Zr2N2O (P21/m), biaxially strained by -1.5% in the (001) plane / DFT (PBE) (remark: without LO-TO splitting) / highest Γ-point phonon frequency: 663 cm-1
Na4SnO3 (Cc), biaxially strained by -0.8% in the (100) plane / r2SCAN meta-GGA / a-axis length: 5.802 Å / b lattice parameter: 16.46 Å / c-axis lattice parameter: 5.802 Å / D_calc: 3.295 g/cc / average nearest-neighbour interatomic distance: 2.161 Å / shortest Sn–neighbor distance in the first coordination shell: 2.026 Å
WRu (P4/mmm) / DFT (PBEsol) / D_calc: 16.25 g/cc / average nearest-neighbour interatomic distance: 2.732 Å / a-axis length: 2.760 Å / c-axis lattice parameter: 3.823 Å / ⟨d⟩ from the W site to its 14 NNs: 2.896 Å
BaTiO3 (Amm2), under 4 GPa pressure / rigid-ion Morse (force field) / enthalpy difference with respect to the Pm-3m structure: 0.00 meV per atom
HfCo3C2 (P6/mmm) / revPBE / atomic volume: 10 Å³/atom
wurtzite GaAs (P63mc), -2.4% uniaxial strain along [1-100], other dimensions held / DFT (PBEsol) / strain-induced change in total energy: 5.673 meV per atom / stress along the uniaxial loading direction (positive for tension): -3.296 GPa
ordered KTa0.5Nb0.5O3 (P4/mmm), [100]–[001] shear strain: +3.6% / DFT (PBEsol) / frequency of the lowest Γ-point optical mode (negative values denote imaginary frequencies): -173.9 cm-1 / one-third of the trace of the high-frequency dielectric tensor: 6.034 / n_avg (long-wavelength limit, mean over directions): 2.456; vs experimental value: KTa0.5Nb0.5O3 (alloy): refractive index 2.275 (film, at 488 nm)
SrCdF4 (P4/nmm) / vdW-DF-cx / atomic volume: 15 Å³/atom